O4PtZn2 (space group Imma), (101) slab
functional: r2SCAN+rVV10
remark: may be polar
surface energy: 1.7 J m⁻²

Al2S6Zn3 (space group R3), (11-20) slab
functional: r²SCAN
surface energy: 0.6 J m⁻²

AlCoFe (space group P3m1), (10-10) slab
functional: r²SCAN
surface energy: 2.4 J m⁻²

BaCuSn2 (space group Cmcm), (131) surface
functional: r2SCAN+rVV10
surface energy: 0.7 J m⁻²